Calculated properties

r²SCAN+rVV10 predicts that monoclinic Rb2PrSbSe4 (No. 11) (remark: 4f moments left out) has a net moment of 0.0 μB/atom.

r²SCAN+rVV10 predicts that tetragonal WIrGe3 (No. 116) has a computed band gap of 0.0 eV.

r²SCAN, from the optical spectrum gives orthorhombic NaSr3Si4 (No. 25) a plasma energy of the free electrons of 2.22 eV.

r²SCAN gives orthorhombic Zn2GaGeI3 (No. 25) an energy of formation of -0.4 eV/atom.